Formula & Symmetry & System & Theory & Density of electronic states g(E) within roughly 0.4 eV on either side of the Fermi level [states/eV per atom] \\
\hline
VAgAl$_{2}$ & P4/mmm, no. 123 & neutral Al antisite on the Ag site, 32-atom cell & HSE06 & 0.397 \\
Rh7Sn & Fm-3m & Pb substituting for Sn, 1 in 4 & MS-PBEl & 1.019 \\